compound  space group  case  functional  heat of formation [eV per atom]
TiBeB  P63/mmc  no spin  r2SCAN  -0.59
NaHf2N3  I4/mmm  -  HSE06  -1.43
Zn2AsPSe6  R3  -  r2SCAN+rVV10  -0.32
LaGe2O5F  Cm  -  r2SCAN  -2.57